Computed values

[r2SCAN+rVV10] tetragonal CuCd2AlTe4 (I-42m): magnetic moment per atom = 0.00 μ_B/atom
[optB88-vdW] rhombohedral ZrGeSi2Te6 (R3): magnetic moment per atom = 0.00 μ_B/atom
[r2SCAN+rVV10] triclinic ordered In0.2Ga0.7Al0.1As (P1): magnetic moment per atom = 0.00 μ_B/atom
[DFT (r2SCAN)] tetragonal Ti4TaC4 (I4/m): magnetic moment per atom = 0.00 μ_B/atom